* P-3m1 PtSe2(0001) on P-3m1 Ag2F(01-11): r²SCAN+rVV10 work of separation 0.80 J/m², shortest distance across the interface 2.67 angstrom, work function of the film minus that of the substrate 0.21 eV
* Ag$_2$ZnSnS$_4$(103) (I$\bar{4}$2m) with a ScSi(111) (Cmcm) overlayer: r²SCAN+rVV10 (remark: this method failed a lab check: work of separation) work of separation 1.72 J/m²